First-principles data

Rb3BiO3 [P213, cubic] | DFT (r2SCAN) | computed min. direct gap 3.62 eV | computed band gap including spin-orbit coupling 3.53 eV
BaGaSn [P-6m2] | DFT (r2SCAN) | atomic volume 31.8 Å³ per atom
Ti5MoRh4 [P4/mmm, tetragonal] | DFT (r2SCAN) | maximum ρλ over the transport axes 39.7 ×10⁻¹⁶ Ω m²
Lu2Pd2Pb [P4/mbm, tetragonal] | DFT (r2SCAN) | magnitude of e²qQ/h at the Pd site 164 MHz | highest nuclear quadrupole resonance frequency of palladium 46.7 MHz | EFG tensor eigenvalue Vzz for Pb 20.1 ×10²¹ V/m² | asymmetry parameter of the electric field gradient at Pb 0.00
CuNiFe4O8 [C2/m, monoclinic] | r²SCAN+U | on-site magnetic moment m_Cu 0.62 μB | on-site magnetic moment m_Ni 1.65 μB
Mg2PdAl3 [P63/mmc, hexagonal] | DFT (r2SCAN) | electron occupation of the 4d subshell per palladium atom 9.4 | Pd 4d-band center vs. EF (occupied states) -4.12 eV | electron occupation of the 3p subshell per aluminum atom 2.8 | Al 3p-band center vs. EF (occupied states) -3.64 eV
CaPtGa6 [P4/mmm] | DFT (r2SCAN) | atomic volume 18.8 Å³ per atom
YNiZn2 [Cmcm, orthorhombic] | DFT (r2SCAN) | real relative permittivity (n² − k²) at 633 nm 1.1 | imaginary part of the dielectric constant at a wavelength of 633 nm 17
FeInO [P4/mmm, tetragonal] | r²SCAN+rVV10 | mean Bader basin volume V_Bader of Fe 11.5 Å^3 | mean Bader basin volume V_Bader of In 25.5 Å^3 | mean Bader basin volume V_Bader of O 13.1 Å^3
Cs2NpI5Br [I4mm] | r²SCAN+rVV10 | electron effective mass 7.90 mₑ
ZrTi2Ru [Immm, orthorhombic] | DFT (r2SCAN) | ε″ (interband, 0.5 eV) 50 | ε″ (interband, 0.75 eV) 36 | ε″ (interband, 1 eV) 32 | ε″ (interband, 1.25 eV) 35 | ε″ (interband, 1.5 eV) 33 | ε″ (interband, 2 eV) 28
Sr2CuTaO6 [C2/m, monoclinic] | DFT (r2SCAN) | magnitude of e²qQ/h at the Cu site 103 MHz | highest nuclear quadrupole resonance frequency of copper 51.8 MHz | EFG tensor eigenvalue Vzz for Ta -34.3 ×10²¹ V/m² | asymmetry parameter of the electric field gradient at Ta 0.16 | magnitude of e²qQ/h at the Ta site 2632 MHz | highest nuclear quadrupole resonance frequency of tantalum 563 MHz